DFT results

- trigonal InSiCN [#156]: PBEsol (remark: without LO-TO splitting) highest-frequency Γ mode without LO–TO splitting 803 cm-1
- trigonal Ga<sub>2</sub>B<sub>4</sub>As<sub>3</sub>Sb<sub>3</sub> [#156]: r2SCAN lattice parameter a 3.754 angstrom, unit cell dimension c 18.55 angstrom, mass density 5.667 g/cm^3, mean nearest-neighbour (NN) spacing 2.231 angstrom, smallest first-neighbour distance of boron 2.069 angstrom, longest B bond length in the first coordination shell 2.295 angstrom
- ScInBiO2 [I4mm], +1.2% biaxial strain in the (001) plane: r2SCAN DOS near E<sub>F</sub> (about ±0.2 eV) 0.202 states/eV per atom, strain energy per atom 3.255 meV atom⁻¹, average in-plane stress (tensile positive) 2.287 GPa
- TiNb3Si8 [Cm]: vdW-DF calculated E<sub>g</sub> 0.00 eV
- Nb3Mo5 [P4mm]: PBEsol lowest zone-center optical phonon frequency (negative if imaginary) 70.93 cm-1, basal-plane resistivity due to electron-phonon scattering at 300 K 4.800 micro-ohm cm, 300 K lattice-scattering resistivity along c 7.406 micro-ohm cm, λ<sub>e</sub>-ph 0.249, mean free path l<sub>e</sub> of conduction electrons at 300 K 16.70 nm
- Zr6WPt [I4/mmm], -2.4% uniaxial strain along [110]: r2SCAN average transverse strain 0.845 %
- Ti4N3 [Cmmm]: PBEsol Θ<sub>D</sub> (elastic) 750.6 K
- tetragonal MgTl<sub>2</sub>SiSe<sub>4</sub> [#121]: PET-OMat-S (machine-learned potential) ΔH<sub>f</sub> -0.67 eV atom⁻¹
- monoclinic Sb<sub>3</sub>GaS<sub>4</sub>Te<sub>2</sub> [#8]: HSE06 DOS near E<sub>F</sub> (about ±0.2 eV) 0.227 states/eV per atom
- cubic Y<sub>3</sub>AlN [#221], biaxially strained by -1.6% in the (111) plane: r2SCAN DOS near E<sub>F</sub> (about ±0.2 eV) 0.387 states/eV per atom, unscreened plasma energy averaged over polarisation directions 3.274 eV, Drude plasma frequency for light polarized in the basal plane 3.282 eV, Drude plasma frequency for light polarized along c 3.259 eV, ρ × λ (directional average) 21.98 10⁻¹⁶ Ω m², ρ<sub>0λ</sub> within the basal plane 21.97 10⁻¹⁶ Ω m²
- orthorhombic Si<sub>2</sub>Ge<sub>3</sub>C [#44], +0.75% shear, axes [010] and [100]: HSE06 strain energy per atom 0.180 meV atom⁻¹, shearing stress (τ) 0.431 GPa
- cubic Ba<sub>3</sub>MgGe<sub>2</sub> [#224]: r2SCAN DOS near E<sub>F</sub> (about ±0.4 eV) 0.583 states/eV per atom
- tetragonal ZnAlBS<sub>4</sub> [#82]: PBEsol average electron effective mass 0.79 m_e
- Ta2NbTiS8 [Pmm2]: HSE06+D3(BJ) (remark: doubtful: the cell isn't fully relaxed) DOS near E<sub>F</sub> (about ±0.4 eV) 0.193 states/eV per atom, spin polarization around the Fermi energy 26.02 %, max. atomic spin moment m<sub>s</sub> 0.327 Bohr magnetons
- monoclinic HgGa<sub>2</sub>S<sub>2</sub>Se<sub>2</sub> [#5], +1.5% shear, axes [100] and [010]: PBEsol (remark: doubtful) average ε<sub>∞</sub> 7.936, directionally averaged long-wavelength refractive index 2.817
- L12 AgCu3 [Pm-3m]: r2SCAN ΔH<sub>f</sub> 0.10 eV atom⁻¹
- rhombohedral CdZn<sub>3</sub>Si<sub>2</sub>O<sub>8</sub> [#166]: PBEsol (remark: without LO-TO splitting) highest-frequency Γ mode without LO–TO splitting 807 cm-1
- LaHg3Al [I4mm], -1% biaxial strain in the (001) plane: r2SCAN volume per atom 23.9 A^3/atom
- Ca4Ni [Pm-3m]: SCAN+rVV10 ΔH<sub>f</sub> -0.02 eV atom⁻¹
- trigonal Mg<sub>2</sub>BeCd<sub>3</sub>Te<sub>6</sub> [#156]: TASK average electron effective mass 0.20 m_e
- rhombohedral MgCdO<sub>2</sub> [#160], 4 GPa: r2SCAN ΔV/V -3.361 %
- trigonal Cd<sub>8</sub>S<sub>7</sub>O [#156]: LDA (remark: doubtful: it includes the strain energy of another functional's geometry) ΔH<sub>f</sub> -0.71 eV atom⁻¹
- cubic Rh<sub>3</sub>Ir [#221], +3% [001] uniaxial strain: PET-OMat-S (machine-learned potential) volume per atom 14.3 A^3/atom
- Cs3PS3 [R3m]: HSE06 average electron effective mass 0.71 m_e